GGA-PBE gives rutile-type RuO2 (remark: doubtful: it includes the strain energy of another functional's geometry) a formation enthalpy of -1.04 eV per atom. When it is measured, the formation enthalpy is -72.8 kcal/mol (298 K).